Calculations on LaZn3As3 (space group R-3) with r2SCAN meta-GGA yield a lanthanum 5d occupation number per atom of 2.0, a lanthanum 4f occupation number per atom of 0.2, a band center ε_4f − E<sub>VBM</sub> of occupied La states of -1.51 eV, a zinc 3d occupation number per atom of 10, a band center ε_3d − E<sub>VBM</sub> of occupied Zn states of -7.27 eV and an arsenic 4s occupation number per atom of 1.7.
Calculations on Sc<sub>4</sub>AgZn<sub>2</sub>Ga (space group R-3m, #166) with r2SCAN meta-GGA yield a gallium 4s occupation number per atom of 1.3, a DOS-weighted average of E − E<sub>F</sub> over occupied Ga 4s states of -6.61 eV, a gallium 4p occupation number per atom of 3.0 and a DOS-weighted average of E − E<sub>F</sub> over occupied Ga 4p states of -2.30 eV.
Calculations on Ba<sub>2</sub>ScV<sub>3</sub>O<sub>11</sub> (space group P2<sub>1</sub>/c, #14) with r2SCAN meta-GGA yield an oxygen 2p occupation number per atom of 4.9 and a band center ε_2p − E<sub>VBM</sub> of occupied O states of -1.97 eV.
With r2SCAN+rVV10, we obtain for Ba<sub>4</sub>Mg<sub>2</sub>RhCu (space group P-6m2, #187) a barium 5p occupation number per atom of 6.0, a DOS-weighted average of E − E<sub>F</sub> over occupied Ba 5p states of -14.44 eV, a rhodium 4d occupation number per atom of 9.1, a DOS-weighted average of E − E<sub>F</sub> over occupied Rh 4d states of -1.79 eV, a copper 3d occupation number per atom of 9.9 and a DOS-weighted average of E − E<sub>F</sub> over occupied Cu 3d states of -3.00 eV.
With r2SCAN+U, we obtain for TlMnInF<sub>6</sub> (space group P-31c, #163) a thallium 6s occupation number per atom of 1.9, a band center ε_6s − E<sub>VBM</sub> of occupied Tl states of -2.60 eV, a thallium 6p occupation number per atom of 0.3, a band center ε_6p − E<sub>VBM</sub> of occupied Tl states of -4.11 eV, a manganese 3d occupation number per atom of 5.1 and a band center ε_3d − E<sub>VBM</sub> of occupied Mn states of -1.67 eV.
With r2SCAN meta-GGA, we obtain for Ba<sub>6</sub>Sr<sub>3</sub>In (space group P2<sub>1</sub>/m, #11) a barium 5p occupation number per atom of 6.0, a DOS-weighted average of E − E<sub>F</sub> over occupied Ba 5p states of -14.67 eV, an indium 5s occupation number per atom of 1.8, a DOS-weighted average of E − E<sub>F</sub> over occupied In 5s states of -4.96 eV, an indium 5p occupation number per atom of 3.3 and a DOS-weighted average of E − E<sub>F</sub> over occupied In 5p states of -0.83 eV.
With r2SCAN meta-GGA, we obtain for Na<sub>3</sub>Ag<sub>5</sub>F<sub>8</sub> (space group R-3m, #166) a silver 4d occupation number per atom of 9.9, a band center ε_4d − E<sub>VBM</sub> of occupied Ag states of -1.85 eV, a fluorine 2p occupation number per atom of 5.7 and a band center ε_2p − E<sub>VBM</sub> of occupied F states of -4.29 eV.
Calculations on Mg<sub>2</sub>Pt<sub>3</sub>In (space group P-3m1, #164) with r2SCAN meta-GGA yield a platinum 5d occupation number per atom of 9.3, a DOS-weighted average of E − E<sub>F</sub> over occupied Pt 5d states of -3.35 eV, an indium 5s occupation number per atom of 1.2, a DOS-weighted average of E − E<sub>F</sub> over occupied In 5s states of -7.01 eV, an indium 5p occupation number per atom of 2.6 and a DOS-weighted average of E − E<sub>F</sub> over occupied In 5p states of -4.18 eV.
With r2SCAN meta-GGA, we obtain for ScCu2In (space group P63/mmc) an indium 5p occupation number per atom of 3.0 and a DOS-weighted average of E − E<sub>F</sub> over occupied In 5p states of -3.05 eV.
Calculations on Ti2RuB2 (space group P4/mbm) with r2SCAN meta-GGA yield a titanium 3d occupation number per atom of 2.8, a DOS-weighted average of E − E<sub>F</sub> over occupied Ti 3d states of -2.66 eV, a ruthenium 4d occupation number per atom of 7.2, a DOS-weighted average of E − E<sub>F</sub> over occupied Ru 4d states of -3.27 eV, a boron 2p occupation number per atom of 2.7 and a DOS-weighted average of E − E<sub>F</sub> over occupied B 2p states of -3.55 eV.
With r2SCAN+rVV10, we obtain for SrCuSb (space group P-6m2, #187) a copper 3d occupation number per atom of 9.8, a DOS-weighted average of E − E<sub>F</sub> over occupied Cu 3d states of -3.11 eV, an antimony 5s occupation number per atom of 1.7, a DOS-weighted average of E − E<sub>F</sub> over occupied Sb 5s states of -9.68 eV, an antimony 5p occupation number per atom of 4.6 and a DOS-weighted average of E − E<sub>F</sub> over occupied Sb 5p states of -2.69 eV.
With r2SCAN+rVV10, we obtain for La4AuTe2Se (space group P2/m) a lanthanum 5d occupation number per atom of 2.2, a DOS-weighted average of E − E<sub>F</sub> over occupied La 5d states of -2.55 eV, a lanthanum 4f occupation number per atom of 0.2, a DOS-weighted average of E − E<sub>F</sub> over occupied La 4f states of -2.43 eV, a gold 5d occupation number per atom of 9.5 and a DOS-weighted average of E − E<sub>F</sub> over occupied Au 5d states of -5.10 eV.
Calculations on Ca<sub>3</sub>AsP (space group C2/c, #15) with r2SCAN+rVV10 yield an arsenic 4s occupation number per atom of 1.8, a band center ε_4s − E<sub>VBM</sub> of occupied As states of -9.19 eV, an arsenic 4p occupation number per atom of 5.0, a band center ε_4p − E<sub>VBM</sub> of occupied As states of -1.05 eV, a phosphorus 3p occupation number per atom of 5.0 and a band center ε_3p − E<sub>VBM</sub> of occupied P states of -1.14 eV.
Calculations on K<sub>5</sub>PuO<sub>6</sub> (space group C2/m, #12) with r2SCAN+U yield a potassium 3p occupation number per atom of 6.0, a band center ε_3p − E<sub>VBM</sub> of occupied K states of -12.09 eV, a plutonium 6d occupation number per atom of 1.7, a band center ε_6d − E<sub>VBM</sub> of occupied Pu states of -2.43 eV, a plutonium 5f occupation number per atom of 4.7 and a band center ε_5f − E<sub>VBM</sub> of occupied Pu states of -1.40 eV.
With r2SCAN meta-GGA, we obtain for RbAl<sub>3</sub>P<sub>6</sub>O<sub>20</sub> (space group C222<sub>1</sub>, #20) a rubidium 4p occupation number per atom of 6.0, a band center ε_4p − E<sub>VBM</sub> of occupied Rb states of -8.02 eV, an aluminum 3p occupation number per atom of 0.7, a band center ε_3p − E<sub>VBM</sub> of occupied Al states of -5.22 eV, a phosphorus 3p occupation number per atom of 1.1 and a band center ε_3p − E<sub>VBM</sub> of occupied P states of -5.51 eV.
Calculations on NbRh2Pt (space group P4/mmm) with r2SCAN meta-GGA yield a niobium 4d occupation number per atom of 4.0, a DOS-weighted average of E − E<sub>F</sub> over occupied Nb 4d states of -3.60 eV, a rhodium 4d occupation number per atom of 8.2, a DOS-weighted average of E − E<sub>F</sub> over occupied Rh 4d states of -3.08 eV, a platinum 5d occupation number per atom of 8.8 and a DOS-weighted average of E − E<sub>F</sub> over occupied Pt 5d states of -4.24 eV.
With r2SCAN+rVV10, we obtain for SbF<sub>3</sub> (space group P4/nmm, #129) an antimony 5s occupation number per atom of 1.7, a band center ε_5s − E<sub>VBM</sub> of occupied Sb states of -5.89 eV, an antimony 5p occupation number per atom of 1.1, a band center ε_5p − E<sub>VBM</sub> of occupied Sb states of -4.72 eV, a fluorine 2p occupation number per atom of 5.6 and a band center ε_2p − E<sub>VBM</sub> of occupied F states of -4.38 eV.
With r2SCAN meta-GGA, we obtain for BaGe (space group Cmcm, #63) a barium 5p occupation number per atom of 6.0, a DOS-weighted average of E − E<sub>F</sub> over occupied Ba 5p states of -14.23 eV, a germanium 4s occupation number per atom of 1.6, a DOS-weighted average of E − E<sub>F</sub> over occupied Ge 4s states of -8.16 eV, a germanium 4p occupation number per atom of 3.5 and a DOS-weighted average of E − E<sub>F</sub> over occupied Ge 4p states of -2.13 eV.
Calculations on La<sub>4</sub>Ni<sub>2</sub>Pd<sub>5</sub> (space group P2/m, #10) with r2SCAN meta-GGA yield a palladium 4d occupation number per atom of 9.3 and a DOS-weighted average of E − E<sub>F</sub> over occupied Pd 4d states of -3.13 eV.
With r2SCAN+rVV10, we obtain for SrCaCuSb<sub>2</sub> (space group Cmc2<sub>1</sub>, #36) a copper 3d occupation number per atom of 9.8, a DOS-weighted average of E − E<sub>F</sub> over occupied Cu 3d states of -2.54 eV, an antimony 5s occupation number per atom of 1.8, a DOS-weighted average of E − E<sub>F</sub> over occupied Sb 5s states of -8.77 eV, an antimony 5p occupation number per atom of 4.6 and a DOS-weighted average of E − E<sub>F</sub> over occupied Sb 5p states of -1.76 eV.
Calculations on TaRuSi (space group Pnma, #62) with r2SCAN meta-GGA yield a tantalum 5d occupation number per atom of 4.0, a DOS-weighted average of E − E<sub>F</sub> over occupied Ta 5d states of -2.82 eV, a ruthenium 4d occupation number per atom of 7.4, a DOS-weighted average of E − E<sub>F</sub> over occupied Ru 4d states of -3.02 eV, a silicon 3p occupation number per atom of 2.9 and a DOS-weighted average of E − E<sub>F</sub> over occupied Si 3p states of -4.19 eV.
With r2SCAN meta-GGA, we obtain for Ag<sub>4</sub>Te (space group I4/m, #87) a silver 4d occupation number per atom of 9.9, a DOS-weighted average of E − E<sub>F</sub> over occupied Ag 4d states of -4.87 eV, a tellurium 5s occupation number per atom of 1.9, a DOS-weighted average of E − E<sub>F</sub> over occupied Te 5s states of -11.92 eV, a tellurium 5p occupation number per atom of 4.7 and a DOS-weighted average of E − E<sub>F</sub> over occupied Te 5p states of -3.84 eV.
With r2SCAN+rVV10, we obtain for Ca<sub>3</sub>La<sub>2</sub>YTe<sub>6</sub> (space group C2/m, #12) a lanthanum 5d occupation number per atom of 2.3, a lanthanum 4f occupation number per atom of 0.2, a DOS-weighted average of E − E<sub>F</sub> over occupied La 4f states of -2.51 eV, an yttrium 4d occupation number per atom of 2.0, a tellurium 5s occupation number per atom of 1.7 and a DOS-weighted average of E − E<sub>F</sub> over occupied Te 5s states of -12.34 eV.
With r2SCAN meta-GGA, we obtain for Na<sub>4</sub>Lu(CO<sub>3</sub>)<sub>3</sub>F (space group Cc, #9) an oxygen 2p occupation number per atom of 4.8, a band center ε_2p − E<sub>VBM</sub> of occupied O states of -3.24 eV, a fluorine 2p occupation number per atom of 5.7 and a band center ε_2p − E<sub>VBM</sub> of occupied F states of -3.54 eV.
Calculations on C6H15ClN4O2 (space group P1) with r2SCAN+rVV10 yield a nitrogen 2p occupation number per atom of 4.0, a band center ε_2p − E<sub>VBM</sub> of occupied N states of -5.50 eV, a chlorine 3p occupation number per atom of 5.7 and a band center ε_3p − E<sub>VBM</sub> of occupied Cl states of -0.52 eV.
Calculations on PtSe<sub>2</sub> (space group R-3m, #166) with r2SCAN+rVV10 yield a platinum 5d occupation number per atom of 8.4, a band center ε_5d − E<sub>VBM</sub> of occupied Pt states of -4.40 eV, a selenium 4p occupation number per atom of 4.3 and a band center ε_4p − E<sub>VBM</sub> of occupied Se states of -3.81 eV.
With r2SCAN meta-GGA, we obtain for La3Rh7Sn2 (space group R-3m) a lanthanum 5d occupation number per atom of 2.1, a DOS-weighted average of E − E<sub>F</sub> over occupied La 5d states of -2.48 eV, a lanthanum 4f occupation number per atom of 0.2, a DOS-weighted average of E − E<sub>F</sub> over occupied La 4f states of -1.77 eV, a rhodium 4d occupation number per atom of 8.3 and a DOS-weighted average of E − E<sub>F</sub> over occupied Rh 4d states of -2.39 eV.
With r2SCAN meta-GGA, we obtain for La7Ir4Pd (space group Cm) a lanthanum 5d occupation number per atom of 2.1, a DOS-weighted average of E − E<sub>F</sub> over occupied La 5d states of -2.35 eV, a lanthanum 4f occupation number per atom of 0.2, a DOS-weighted average of E − E<sub>F</sub> over occupied La 4f states of -2.19 eV, an iridium 5d occupation number per atom of 8.1 and a DOS-weighted average of E − E<sub>F</sub> over occupied Ir 5d states of -2.47 eV.
Calculations on C<sub>5</sub>H<sub>4</sub>MnN<sub>2</sub>O<sub>5</sub> (space group P2<sub>1</sub>, #4) with r2SCAN+rVV10 yield a nitrogen 2p occupation number per atom of 3.5, a band center ε_2p − E<sub>VBM</sub> of occupied N states of -6.30 eV, a hydrogen 1s occupation number per atom of 0.5 and a band center ε_1s − E<sub>VBM</sub> of occupied H states of -8.86 eV.
With r2SCAN meta-GGA, we obtain for Sc2Ag (space group I4/mmm) a scandium 3d occupation number per atom of 1.9, a DOS-weighted average of E − E<sub>F</sub> over occupied Sc 3d states of -1.20 eV, a silver 4d occupation number per atom of 9.7 and a DOS-weighted average of E − E<sub>F</sub> over occupied Ag 4d states of -5.30 eV.
Calculations on PdPt<sub>4</sub>Cu (space group P4/mmm, #123) with r2SCAN meta-GGA yield a palladium 4d occupation number per atom of 9.2, a DOS-weighted average of E − E<sub>F</sub> over occupied Pd 4d states of -2.84 eV, a platinum 5d occupation number per atom of 9.0, a DOS-weighted average of E − E<sub>F</sub> over occupied Pt 5d states of -3.22 eV, a copper 3d occupation number per atom of 9.7 and a DOS-weighted average of E − E<sub>F</sub> over occupied Cu 3d states of -2.42 eV.
With r2SCAN meta-GGA, we obtain for K2AgInF6 (space group R-3) an indium 5p occupation number per atom of 0.5, a band center ε_5p − E<sub>VBM</sub> of occupied In states of -4.69 eV, a fluorine 2p occupation number per atom of 5.7 and a band center ε_2p − E<sub>VBM</sub> of occupied F states of -3.64 eV.